At the r²SCAN, with independent particles level, ordered Zr0.75Ti0.25Ta4N6 (P312) shows a thin-film extinction coefficient (k) at λ = 248 nm of 1.58 and an optical constant n of the film at a wavelength of 248 nm of 2.76.
According to r²SCAN, with independent particles, Ca3InO (Pm-3m) has a thin-film extinction coefficient (k) at λ = 248 nm of 1.53 and an optical constant n of the film at a wavelength of 248 nm of 1.36.
According to r²SCAN+U with the gap of HSE06, with independent particles, beta-V2O5 (P21/m) has a thin-film extinction coefficient (k) at λ = 248 nm of 1.40 and an optical constant n of the film at a wavelength of 248 nm of 2.88.
At the r²SCAN with the gap of HSE06, with independent particles level, SrLa5BiS7 (P1) shows a thin-film extinction coefficient (k) at λ = 248 nm of 1.74 and an optical constant n of the film at a wavelength of 248 nm of 2.73.
At the r²SCAN with the gap of HSE06, with independent particles level, Al3Te5 (Pnnm) shows a thin-film extinction coefficient (k) at λ = 248 nm of 2.05 and an optical constant n of the film at a wavelength of 248 nm of 2.98.
At the r²SCAN with the gap of HSE06, with independent particles level, double perovskite LiSr2ReO6 (I4/m) shows a thin-film extinction coefficient (k) at λ = 248 nm of 1.51 and an optical constant n of the film at a wavelength of 248 nm of 2.22.
According to r²SCAN+D4, with independent particles, Hf4Ta2C5 (R-3m) has a thin-film extinction coefficient (k) at λ = 248 nm of 1.90 and an optical constant n of the film at a wavelength of 248 nm of 2.43.
At the r²SCAN with the gap of HSE06, with independent particles level, Pt2P2HS2Cl (Pc) shows a thin-film extinction coefficient (k) at λ = 248 nm of 1.45 and an optical constant n of the film at a wavelength of 248 nm of 2.82.
At the r²SCAN+D4, with independent particles level, HfTe2 (R-3m) shows a thin-film extinction coefficient (k) at λ = 248 nm of 1.91 and an optical constant n of the film at a wavelength of 248 nm of 2.40.
According to r²SCAN with the gap of HSE06, with independent particles, ZnBe3Se4 (P-43m) has a thin-film extinction coefficient (k) at λ = 248 nm of 0.28 and an optical constant n of the film at a wavelength of 248 nm of 3.42.
At the r²SCAN with the gap of HSE06, with independent particles level, LiCuMgGeTe4 (I-4) shows a thin-film extinction coefficient (k) at λ = 248 nm of 1.45 and an optical constant n of the film at a wavelength of 248 nm of 2.75.
At the r²SCAN+U with the gap of HSE06, with independent particles level, LiCuO2 (P21/c) shows a thin-film extinction coefficient (k) at λ = 248 nm of 2.37 and an optical constant n of the film at a wavelength of 248 nm of 1.01.